DFT results

According to GGA-PBEsol, Hf2GaSb3 (space group P-4m2) has a V/N of 21.5 A^3/atom.
At the HSE06 hybrid DFT level, In2Se3 (space group P31m) shows a computed band gap of 0.79 eV. In experiments on In2Se3 (α), the band gap is 1.2 eV.